{"compound": "oxygen vacancy with an added nitrogen atom near the interface of amorphous Al2O3 deposited on β-Ga2O3(-201)", "system": "at a depth of 0.7 Å in amorphous Al2O3 from interface 2", "method": "HISS", "remark": "one site in one model; a metastable level in HSE06; the defect moves or rebonds away from this site; includes a wider rearrangement of the stack; the same calculation in HSE06 missed its lab check", "(+3/+2) defect level above E_V of β-Ga2O3 [eV]": 2.39}
{"compound": "O vacancy near the amorphous SiO2/β-Ga2O3(-201) interface", "system": "3.0 Å into β-Ga2O3 from interface 2, site bonded to 4 Ga", "method": "HISS", "remark": "one site in one model; the same calculation in HSE06 missed its lab check", "(0/-1) defect level above E_V of β-Ga2O3 [eV]": 5.06}